DFT results

Calculations on an N atom (bonded to 2 C and Mo, and to Ru of the surface; one of 3 alike) of intact adsorbed Mo(NMe2)4 on clean Ru(0001) surface (adsorption density 0.99 nm⁻²) with RPBE ΔSCF on r2SCAN+rVV10 geometries (remark: its lab check passed, but had no case like this) yield a N 1s BE (vs. EF, one-point calibration to experiment) of 399.00 eV.

Calculations on F_O in a-InGaZnO4 (cooling rate 3 K/ps) (charge -1, as a fluoride ion, with two electrons trapped near it, with F bonded to Zn at 2.07 Å, Ga at 2.20 Å, In at 2.44 Å) with r²SCAN (remark: a learned potential made the glass; the ion has left its site, so it's more like an interstitial near a neutral vacancy) yield a highest local vibrational mode frequency of the defect (harmonic, frozen host) of 309 1/cm and a net charge on that F (Bader partitioning) of -0.83 e.

Calculations on Si incorporated on the F sublattice (SiF) in rhombohedral yttrium oxyfluoride (R-3m, No. 166) (each chemical potential set to the energy per atom of the pure element) with r2SCAN with HSE06 band edges (remark: an unsure finite-size correction; not checked against measurements) yield a formation energy with the Fermi level at midgap of 8.84 eV and a most stable charge state with the Fermi level at midgap of 3 e.

Calculations on a free-standing (110) film of 8 cation layers cut from polar orthorhombic (Pca21) Hf0.5Zr0.5O2 (polar axis c, Hf and Zr in alternate planes, with 2 × (O replaced by 2 F) on each face per 37 Å² cell) with r2SCAN+rVV10 (remark: not checked against measurements) yield an interlayer spacing between cation layers 1 and 2 (numbered from the surface, averaged over both faces) of 1.636 angstrom, an interlayer spacing between cation layers 2 and 3 (numbered from the surface, averaged over both faces) of 2.024 angstrom, an interlayer spacing between cation layers 3 and 4 (numbered from the surface, averaged over both faces) of 1.616 angstrom and an interlayer spacing between cation layers 4 and 5 (numbered from the surface, averaged over both faces) of 2.035 angstrom.

With LAK, we obtain for Ca2Pd2Ge (Fdd2, No. 43) (r2SCAN-relaxed structure, c < a < b) a Sharvin conductance per unit area through the (001) plane of 0.0634 ×10¹⁵ S/m², a Sharvin conductance per unit area through the (100) plane of 0.112 ×10¹⁵ S/m², a Sharvin conductance per unit area through the (010) plane of 0.124 ×10¹⁵ S/m², a Sharvin conductance per unit area through the (110) plane of 0.120 ×10¹⁵ S/m², a Sharvin conductance per unit area through the (101) plane of 0.0785 ×10¹⁵ S/m² and a Sharvin conductance per unit area through the (011) plane of 0.0742 ×10¹⁵ S/m².

With PBEsol + Boltzmann transport with a constant relaxation time, we obtain for SrAuSi3 (I4mm, No. 107) (r2SCAN lattice parameters and atomic positions) (remark: the same calculation in r2SCAN missed its lab check on Hall coefficients for a constant mean free path; so anisotropic that a polycrystal's value can lie far from the mean) an ordinary low-field Hall coefficient RH for B ∥ a at 295 K (negative for electrons) of 5.66 ×10⁻¹⁰ m³/C, a 295 K low-field ordinary Hall coefficient (B along c, electrons negative, holes positive) of 5.88 ×10⁻¹⁰ m³/C and an ordinary Hall effect (OHE) coefficient averaged over orientations at 295 K (weak field, negative for electrons) of 5.74 ×10⁻¹⁰ m³/C.

With HSE, we obtain for a pair made of Mg incorporated on the Ga sublattice and a N vacancy (MgGa–VN) in wurtzite gallium nitride (P6_3mc, No. 186) (charge +1, spin 1/2, about Cs symmetry, nucleus: Ga with 4 N at 1.93 to 1.98 Å, 3.06 Å from the atom with the most spin, mean of 2 alike, the lower in isotropic coupling's size of 2 such) (remark: this charge is never the stable one; rough, as it's sensitive to the k-mesh; the isotropic part lacks core polarization) a smallest-magnitude principal value of the ⁶⁹Ga hyperfine tensor of 19.3 MHz, a ⁶⁹Ga A-tensor eigenvalue of intermediate magnitude of 19.6 MHz and a largest-magnitude principal value of the ⁶⁹Ga hyperfine tensor of 24.7 MHz.

With harmonic transition-state theory on RPBE//rev-vdW-DF2, we obtain for the reaction POF3* → PF3* + O* on Ir(111) precovered with 2.9 PF3 per nm² (1.03 nm² cell) a common logarithm of the rate constant of the back reaction in s⁻¹ per site, at 300 °C and unit coverages of 5.1.

With r2SCAN+rVV10//rev-vdW-DF2, we obtain for AlCl* on Al/Ir-terminated IrAl(110) (lateral cell area: 1.02 nm²) (remark: not checked against measurements; the surface itself rearranges) a coverage-averaged adsorption energy at 9.8/nm², per adsorbate, negative when stable of -3.29 eV.

Calculations on the reaction Ni(cyclo[CCHCHCHCH])(Cp)* → Ni(Cp)* + cyclo[CCHCHCHCH]* on Si-terminated NiSi2(111) with RPBE//rev-vdW-DF2 (remark: this method puts whole depositions too far uphill) yield a reaction energy for separately adsorbed reactants and products of -0.64 eV.

With RPBE//rev-vdW-DF2, we obtain for the reaction Ti(C2H4)Cl3* → TiCl3* + C2H4* on Al-terminated γ-TiAl(110) (remark: this method puts whole depositions too far uphill; may include the slab's own magnetism) a reaction energy for separately adsorbed reactants and products of 0.61 eV.

With TASK, we obtain for a Si dangling bond (backed by three Si, a centre of the Pb family) near the interface of SiO2 on (110)-oriented Si (structure model 2) (2.2 angstroms inside the silicon from interface 2) (remark: one site in one model; the same calculation in HSE06 failed its lab check) a 0/-1 trap level above the silicon valence band edge of 0.60 eV.

Calculations on a C atom (in C2H5F4W; bonded to 3 H and C) of the adsorbed product of the step O-WF5* + BEt3 → O-WEtF4* + BEt2F (earlier: WF6 binds at O-H and loses F as HF) on α-cristobalite SiO2(101) with 4.9 single silanols per nm² (coverage 0.61 per nm²) with r2SCAN ΔSCF on r2SCAN+rVV10 geometries (remark: its lab check passed, but had no case like this; the product may have lower forms) yield a C 1s core-electron binding energy (CEBE) from the adsorbate-free substrate's vacuum level on a scale anchored to one measured line of 290.22 eV.

With r²SCAN, we obtain for wurtzite AlN containing 16.7 at.% boron relative to total cations ((0001) layer under equibiaxial strain of -3%, one Al40B8N48 special quasi-random cell, domain-wall-free polarity inversion through the h-BN-like layered structure) (remark: not checked against measurements) a polarization switching barrier of 463.2 meV per formula unit and a relative energy of the reversed state (initial state = 0, dopants not redistributed) of 2.4 meV per formula unit.

Calculations on the reaction AsH3(g) → AsH2* + H* (dissociative adsorption; AsH2 goes to the Si atom and H to the Sb atom) at the two atoms of one dimer (bare Si and bare Sb) on clean Si(001)-(2×1) surface (lateral cell area of 2.36 nm²) with r2SCAN+rVV10 yield a TS distance between the As and Si atoms that become bonded of 2.40 angstrom, a TS distance between the H and Sb atoms that become bonded of 2.00 angstrom, a TS bond length of the As–H bond that is cleaved of 1.87 angstrom and a lower bound on ν_imag at the transition state of 863 1/cm.

With harmonic transition-state theory on r2SCAN+rVV10//rev-vdW-DF2, we obtain for CH3NCH2* dissociation to CH3NCH* + H* on Ni-terminated δ-Ni2Si(100) (cell axes ordered b < a < c) (remark: the same calculation in rev-vdW-DF2 missed its lab check on barriers) a base-10 logarithm of the forward reaction rate constant in s⁻¹ at 200 °C of 10.0, a base-10 logarithm of the forward reaction rate constant in s⁻¹ at 300 °C of 10.4, a base-10 logarithm of the forward reaction rate constant in s⁻¹ at 400 °C of 10.6, a common logarithm of the rate constant of the back reaction in s⁻¹ per site, at 300 °C and unit coverages of 9.1 and a base-10 logarithm of the reactive sticking coefficient at 300 °C of 0.0.

With scalar-relativistic r2SCAN, we obtain for a free pair of neutral aluminum and cobalt atoms (energies in the center-of-mass system, collision at zero impact parameter, lowest state found) (remark: not checked against measurements; r2SCAN's free Co atom has a configuration that isn't the lowest in CCSD(T)) a closest-approach distance at 1 eV of 1.640 angstrom, a closest-approach distance at 3 eV of 1.535 angstrom, a closest-approach distance at 10 eV of 1.343 angstrom, a closest-approach distance at 30 eV of 1.113 angstrom and a closest-approach distance at 100 eV of 0.875 angstrom.

Calculations on an O atom (bonded to 3 Ga; 3.94 Å from the defect) at interstitial H (charge +1; as a hydroxyl; nearest metals Zn at 2.4 Å, Ga at 2.6 Å, Ga at 2.6 Å, Zn at 2.8 Å and Zn at 2.8 Å) in amorphous Ga-Zn-O with Ga:Zn = 5:1 with HSE06 on r2SCAN geometries (remark: such values missed their lab check; a learned potential made the glass) yield a nuclear quadrupole coupling constant C_Q of ¹⁷O of 6.39 MHz.

With r2SCAN+SOC, we obtain for Pt5InAs (P4/mmm, No. 123) (r2SCAN lattice parameters and atomic positions) an a-axis ρ₀λ figure of merit in the constant-mean-free-path approximation of 52.3 ×10⁻¹⁶ Ω m², a ρ₀λ product along c (constant mean free path approximation) of 31.8 ×10⁻¹⁶ Ω m² and a resistivity-mean free path product ρλ in the constant-λ approximation (from the orientationally averaged conductivity) of 43.0 ×10⁻¹⁶ Ω m².

With RPBE ΔSCF on r2SCAN+rVV10 geometries, we obtain for an O atom (bonded to H and C, and to Ti of the surface) of intact adsorbed EtCOOH on pristine (001) facet of C54-type TiSi2 (adsorption density 0.64 nm⁻²) (remark: not checked against measurements; the thin slab distorts; the surface is metastable, as it has a lower form; a bond of the surface opens) a core-level O 1s binding-energy shift (relative to O bonded to H and C in gaseous EtCOOH, after adding the adsorbate-free surface's work function) of -2.47 eV.

Calculations on gaseous MeSO3H (name: methanesulfonic acid) with ωB97M-V without VV10//ωB97X-D3(BJ) (remark: not checked against measurements) yield an average static electronic dipole polarizability of 6.54 Å^3.

With LC-ωPBE-D3(BJ)/SMD//B3LYP-D4 with no outer waters, we obtain for [Y(H2O)8]^3+ + C2O4^2- = [Y(C2O4)(H2O)7]^+ + H2O (aqueous) (ligand, in any protonation state: oxalate) (remark: the same calculation in ωB97M-V/SMD missed its lab check; the method's mean absolute error on like measurements is 8.8 log units) a log K for binding at 25 °C of 11.4.

With r2SCAN+rVV10//rev-vdW-DF2, we obtain for the formation of PtF* and HF* from PtF2* and H* on the Si-terminated (011) facet of PtSi (unit cell with b < a < c) (remark: this method puts whole depositions too far uphill) a reaction energy for separately adsorbed reactants and products of -0.28 eV.

With DD-RSH-CAM, we obtain for a S substitutional (SGe) in diamond-cubic germanium (remark: an unsure finite-size correction; this method missed its lab check on levels) a FWHM at 300 K of the luminescence from hole capture by a centre of charge 0 of 0.17 eV.